Simulation summary

crystal	space group	case	method	remark	result
tetragonal Cd4 S1 Se2 Te1	P4̄2m	-	PBEsol+D3(BJ)	-	bulk modulus 56 GPa
VAlBi	P3112	-	WC	-	calculated band gap 0.00 eV
monoclinic As1 Ga5 Sb4	Cm	(0 1 0) face, film thickness 4.3 Å	DFT (PBEsol)	-	ionization energy 4.89 eV
monoclinic Mo2 W5	C2/m	(1 1 0) face, film thickness 8.6 Å	PET-OMat-S (machine-learned potential)	-	surface energy 3.34 J/m²
rhombohedral Ag1 Au3 In1 Y1	R3m	-	PET-OMat-S (machine-learned potential)	doubtful: the cell and its end members may not have kept one structure	energy of mixing from YAg4In and YAu4In in the F-43m structure -22.51 meV/atom
orthorhombic N2 Ti1 W1	Pmm2	-	mBJ	-	calculated gap between filled and empty levels 0.000 eV
trigonal Cd1 Hg1 S4 Zn2	P3m1	(112̄0) face, film thickness 5.9 Å	HSE06@PBE	-	electron affinity 3.67 eV
orthorhombic B1 Co1 Ni1	Fmmm	(1 1 0) face, film thickness 3.6 Å	DFT (PBEsol)	-	surface energy 2.85 J/m²